With PBE0, we obtain for V3PO7 in No. 160 (parallel spin alignment) a largest on-site spin moment of 1.902 μ_B.

With hybrid DFT (HSE06), we obtain for Pb3Cd2S5 in No. 139 an a-axis lattice constant of 4.140 Å, a c-axis lattice parameter of 28.33 Å, a theoretical density of 6.885 g/cm^3, an average nearest-neighbour interatomic distance of 2.710 Å, a shortest Cd nearest-neighbour distance of 2.571 Å and a longest Cd–neighbour distance in the first coordination sphere of 2.929 Å.

With DFT (r2SCAN), we obtain for TiRhPdGa in No. 216 (at the lattice parameters of MnRhPdGa) an average nearest-neighbour interatomic distance of 2.639 Å and a mean Ti-site bond distance (CN = 8) of 2.639 Å.

With HSE06+D3, we obtain for C4H12Ag2N4O8Pt in No. 14 (at 2 GPa) a longest H–neighbour distance in the first coordination sphere of 1.019 Å and a volumetric strain of -9.367 %.

With rev-vdW-DF2, we obtain for Se2O in No. 5 a polycrystalline transverse sound velocity of 1.554 km/s and a Θ_D (elastic) of 193.9 K.

With PET-OMAD-S (machine-learned potential), we obtain for Mg2Pt4AlGa3 in No. 5 a polycrystalline transverse sound velocity of 1.630 km/s and a Θ_D (elastic) of 215.3 K.

With DFT (r2SCAN), we obtain for TlLiZnS2 in I-4m2 (remark: without LO-TO splitting) a highest-frequency Γ mode without LO–TO splitting of 436 cm-1.

Calculations on La2CdZnAs2O2 in P-4m2 with BEEF-vdW (remark: without LO-TO splitting) yield a highest-frequency Γ mode without LO–TO splitting of 387 cm-1.

Calculations on Ba2Ti13O22 in Cmce with AM05 (remark: doubtful: it includes the strain energy of another functional's geometry) yield a formation energy from the elements of -3.10 eV atom⁻¹.

Calculations on Mg2RuH6 in No. 225 with DFT (r2SCAN) (remark: doubtful) yield a harmonic average of the effective mass of holes over crystal directions of 7.042 m0.

Calculations on C12H4F4Br2O2 in No. 2 with rVV10 yield a calculated band-gap energy of 1.03 eV.

With DFT (PBEsol), we obtain for ZrPt6Ag in No. 65 (ordered P4/mmm structure) a near-Fermi-level density of states (DOS, window half-width ≈ 0.4 eV) of 0.777 states/eV per atom.

Calculations on Sn3PtS7Te in R3m (+1% uniaxial strain along [0001]) with hybrid DFT (HSE06) yield a conduction-band effective mass of 0.49 m0.

With hybrid DFT (HSE06), we obtain for AgAlSeSO8 in No. 12 (ordered, space group C2/m, 100% unlike pairs) an energy relative to the Cm ordering of -2.620 meV per atom.

Calculations on BaNiF6 in R-3m (+1.5% biaxial strain in the (0001) plane) with DFT (r2SCAN) yield a harmonic average of the effective mass of holes over crystal directions of 5.035 m0, an energy difference ΔE with respect to the unstrained lattice of 1.357 meV per atom and a mean in-plane stress σ_∥ (positive = tensile) of 1.656 GPa.

With HISS, we obtain for TiCu2Al in No. 123 a near-Fermi-level density of states (DOS, window half-width ≈ 0.2 eV) of 0.361 states/eV per atom, a DOS spin polarization near E_F of 3.57 % and a largest on-site spin moment of 0.895 μ_B.